{"compound": "a-HfO2 with OH coverage of 6.7 nm⁻²", "system": "surface Hf atom (bonded to 6 O, and to N of the adsorbate; 1.5 Å below the adsorbate-free surface's top heavy atom) beside reacted Al(NMe2)3 (turned into C6H19AlN3 (with H from the slab, on Hf and O)), 0.84 nm⁻² coverage", "method": "HSE06 ΔSCF on r2SCAN+rVV10 geometries", "remark": "its lab check passed, but had no case like this; one small patch, and a learned potential made the glass; other products may be lower; less sure for a transition metal in a compound", "Hf 4f7/2 BE shift from the substrate signal [eV]": 0.62}